DFT results

compound  symmetry  system  method  remark  result
Ti3Mo  Imma  (110) surface, 4.5 Å film  GGA-PBEsol  -  specific surface energy 2.09 J m-2
TaW₄Mo₄  -  (100)-oriented film, thickness t ≈ 10 Å (ordered-cell indices), Cr substitution at the outermost Mo sites  HSE06  doubtful: the result may owe much to the strain of another method's geometry  work function 3.94 eV
Pd₃Te₂  -  (010)-oriented film, ca. 11 Å thick, outermost tellurium exchanged for selenium  r²SCAN  -  DOS near E_F (about ±0.2 eV) 0.594 states/eV per atom
zircon-type EuCrO₄(100) surface  -  3.6 Å slab  HSE06  -  net magnetic moment μ 1.17 μB/atom
ZnV2O6  Amm2  neutral Zn interstitial, 36-atom cell  GGA-PBEsol  -  largest atomic spin magnetic moment 0.423 μ_B
tetragonal RuRhPt₂Al₄  P4mm  Au dopant on a Ru site (Au_Ru), 1/4 substitution  r²SCAN  -  substitution energy E_sub 1.55 eV
hexagonal Zr₅NiSb₃  P6₃/mcm  Ta dopant on a Zr site (Ta_Zr) (8-fold site), 1/20 substitution  LDA  -  DOS near E_F (about ±0.4 eV) 0.671 states/eV per atom
tetragonal SrScSb  I4/mmm  Zr dopant on a Sc site (Zr_Sc), 1/10 substitution  r²SCAN  -  DOS near E_F (about ±0.4 eV) 0.981 states/eV per atom
perovskite barium metastannate  -  Si dopant on a Sn site (Si_Sn), 1/8 substitution  vdW-DF-cx  doubtful: it includes the strain energy of another functional's geometry  substitution energy E_sub -1.70 eV
monoclinic Ti₅C₃Si₂  C2/m  -  r2SCAN+D3(BJ)-ATM  -  DOS near E_F (about ±0.4 eV) 0.332 states/eV per atom
hexagonal tricobalt nitride  -  F dopant on a N site (F_N), 1/6 substitution  LDA (VWN)  -  DOS near E_F (about ±0.4 eV) 1.316 states/eV per atom; spin polarisation in the vicinity of the Fermi level -51.48 %; total spin moment per cell 18.23 μ_B; largest atomic spin magnetic moment 1.426 μ_B
SrCaAuN  Cmcm  (110) surface, 10.8 Å film  HSE06  -  CBM depth below vacuum 2.18 eV
tetragonal VNi₂Zn(110) surface  P4/mmm  9.0 Å slab  LDA  doubtful: it includes the strain energy of another functional's geometry  specific surface energy 2.58 J m-2
monoclinic Y₂IrSi₂  C2/m  -  optB86b-vdW  -  DOS near E_F (about ±0.4 eV) 0.604 states/eV per atom
tetragonal In₇AlAs₈  I4̄m2  -  HLE17  -  theoretical energy of the lowest unoccupied state relative to the highest occupied state 0.082 eV
rhombohedral BaNi₃(112̄0) surface  R3̄m  4.1 Å slab  r²SCAN  -  net magnetic moment μ 0.48 μB/atom